Simulation summary

When cadmium sulfide (CdS) (space group R3m) is calculated with sX-LDA, the computed largest spacing between adjacent energy levels near the Fermi level is 1.754 eV and the computed HOMO-LUMO gap is 1.754 eV. In the lab, CdS (phase not stated) shows a band gap of 2.4 eV (bulk crystal).
When the Cd_Sc defect in scandium aluminate perovskite (space group Pnma) (substituted fraction x = 1/8) is calculated with DD-r2SCANH, the computed largest spacing between adjacent energy levels near the Fermi level is 6.085 eV, the computed HOMO-LUMO gap is 1.084 eV, the cell spin magnetic moment is 1 Bohr magnetons and the largest local magnetic moment (spin contribution) is 0.375 Bohr magnetons.
We ran DD-r2SCANH on Ca2MgS3 (space group P-3m1) and found that its computed largest spacing between adjacent energy levels near the Fermi level is 4.305 eV and its computed HOMO-LUMO gap is 4.305 eV.
When NaCuCdS2 (space group P3m1) is calculated with HSE06, the computed largest spacing between adjacent energy levels near the Fermi level is 1.227 eV and the computed HOMO-LUMO gap is 1.227 eV.
We ran r2SCAN+D3(BJ) on the Al_Ga^{×} defect (site 4 of 7) in AlGa7SSe7 (space group P3m1) (calculated in a cell of 48 atoms) and found that its computed largest spacing between adjacent energy levels near the Fermi level is 1.372 eV and its computed HOMO-LUMO gap is 1.372 eV.
We ran MS-B86bl on LiSe2V (space group R3m) and found that its computed largest spacing between adjacent energy levels near the Fermi level is 0.477 eV and its computed HOMO-LUMO gap is 0.477 eV.
When Na3NpO4 (space group Fmmm) is calculated with HSE06 (remark: doubtful), the computed largest spacing between adjacent energy levels near the Fermi level is 2.961 eV.
We ran revPBE0 on B8Mg23MnN24 (space group I4mm) and found that its computed largest spacing between adjacent energy levels near the Fermi level is 2.112 eV, its computed HOMO-LUMO gap is 2.112 eV and its largest local magnetic moment (spin contribution) is 4.093 Bohr magnetons.
When the O_As defect in As2Ga4InP3 (space group I-4m2) (substituted fraction x = 1/6) is calculated with HSE06, the computed largest spacing between adjacent energy levels near the Fermi level is 1.061 eV and the computed HOMO-LUMO gap is 0.000 eV.
When the Cl_O defect (3-fold site) in MgNi4O8 (space group R-3m) (substituted fraction x = 1/16) is calculated with HSE06 (remark: not the ground state), the computed largest spacing between adjacent energy levels near the Fermi level is 0.547 eV, the computed HOMO-LUMO gap is 0.000 eV, the cell spin magnetic moment is 5 Bohr magnetons and the largest local magnetic moment (spin contribution) is 1.719 Bohr magnetons.
When the N_i^{×} defect in Ge2HfN8Si3 (space group R-3m) (calculated in a cell of 28 atoms) is calculated with AM05 (remark: doubtful), the computed largest spacing between adjacent energy levels near the Fermi level is 0.806 eV.
When the Sn_Ga defect (next to 1 Ga and 3 Te) in a sheet of Ga2STe (substituted fraction x = 1/18) is calculated with WC, the computed largest spacing between adjacent energy levels near the Fermi level is 0.733 eV and the computed HOMO-LUMO gap is 0.000 eV.
We ran LDA on the V_P^{×} defect (site 4 of 5) in Al3GaInP5 (space group Cm) (calculated in a cell of 30 atoms) and found that its computed largest spacing between adjacent energy levels near the Fermi level is 0.491 eV and its computed HOMO-LUMO gap is 0.000 eV.
When the In_Zn defect in Ag2S4SiZn (space group Pc) (substituted fraction x = 1/4) is calculated with LDA (remark: doubtful: the moment doesn't fit the electron count, so bands are partly filled on this k-mesh), the computed largest spacing between adjacent energy levels near the Fermi level is 0.891 eV and the computed HOMO-LUMO gap is 0.000 eV. In the lab, undoped Ag2S4SiZn (monoclinic, Pc) shows a band gap of 3.28 eV (direct).
When Na substituting for Ga (site 1 of 2) in monoclinic Ga2S3 (space group Cc) (25% Na) is calculated with r2SCAN+D4, the computed largest spacing between adjacent energy levels near the Fermi level is 2.622 eV and the computed HOMO-LUMO gap is 2.622 eV. Experimentally, undoped Ga2S3 (Cc) has a band gap of 3.2 eV.
We ran GW (G0W0 from r2SCAN) on the P_O defect (3-fold site) in FO3SeY (space group P2_1/c) (substituted fraction x = 1/12) and found that its computed largest spacing between adjacent energy levels near the Fermi level is 3.033 eV and its computed HOMO-LUMO gap is 3.033 eV.